DFT results

When Al-terminated L12 Al3Sc(100) with one adsorbed F atom per cell (slab cell with in-plane area A = 134 Å^2) is calculated with r2SCAN + Boltzmann transport (remark: this method missed its lab check on pure metals), the 1 - p (0 for a specular surface) is 0.233, the dρ/d(1/t) per surface in the thick-film limit is 6.24 μΩ cm nm, the non-specular (diffuse) scattering cross section per defect is 28.6 Å² and the defect contribution to resistivity times film thickness, relative to the clean surface and normalized to 1 defect/nm² is 7.68 μΩ cm nm.
When Al2O3/Al(100) interface with fcc Al and a thin melt-quenched Al2O3 layer (overlayer of 51 atoms/nm², configurational average (n = 2), 128 Å² surface supercell) is calculated with LAK + Boltzmann transport (remark: the same calculation in r2SCAN missed its lab check; a learned potential made the layer), the 1 - p (0 for a specular surface) is 0.759 and the dρ/d(1/t) per surface in the thick-film limit is 8.79 μΩ cm nm.
We ran r2SCAN + Boltzmann transport on bcc W(100) under a thin melt-quenched Ta layer (overlayer of 30 atoms/nm², configurational average (n = 2), 161 Å² surface supercell) (remark: this method missed its lab check; a learned potential made the layer; the bare face reconstructs in this cell; so thin a layer can crystallize, which makes the result depend on the cell; the samples are probably one ordered structure) and found that its 1 - p (0 for a specular surface) is 0.602 and its dρ/d(1/t) per surface in the thick-film limit is 11.70 μΩ cm nm.
We ran r2SCAN + Boltzmann transport on Si-terminated C49 TiSi2(010) with a flat, clean surface ((Ti) subsurface layer 1.99 Å below the top layer as cut, p(1×1) cell) (remark: this method missed its lab check on pure metals) and found that its 1 - p (0 for a specular surface) is 0.075, its Δρ·d per surface, thick-film limit, averaged over current directions is 1.75 μΩ cm nm, its thickness-normalised excess resistivity Δρ·d for one surface of a thick film, current in the [100] direction is 2.92 μΩ cm nm, its thickness-normalised excess resistivity Δρ·d for one surface of a thick film, current in the [001] direction is 0.61 μΩ cm nm, its complement of the specularity parameter, 1 - p, before structural relaxation (0 for specular scattering) is 0.055 and its surface-scattering contribution to the resistivity–thickness product per surface, thick-film limit, for fully diffuse scattering (p = 0) is 23.39 μΩ cm nm.